{"formula": "Hf3CuAl3Si2", "sg": "P-62m", "xc": "r²SCAN", "avg. Bader charge (Hf) [e]": 1.33, "avg. Bader charge (Cu) [e]": -2.75, "avg. Bader charge (Al) [e]": 1.27, "avg. Bader charge (Si) [e]": -2.54}
{"formula": "Rh2TaAl", "sg": "I4/mmm", "xc": "r²SCAN", "unscreened intraband plasma energy [eV]": 3.54, "minimum Drude plasma frequency over polarization directions [eV]": 2.80, "ħω of the lowest plasmon [eV]": 18.26, "percentage of solar radiation absorbed by an opaque slab [%]": 48, "fraction of daylight transmitted by a 10-nm-thick film [%]": 19, "hyperbolic bandwidth [eV]": 0.00}
{"formula": "WPd3Pt4", "sg": "I4/mmm", "xc": "r²SCAN", "interband contribution to ε2 at 3 eV": 19, "interband contribution to ε2 at 5 eV": 5.2}
{"formula": "IrWO6", "sg": "P2_1/c", "xc": "r²SCAN", "volume per atom [Å3/atom]": 12.8}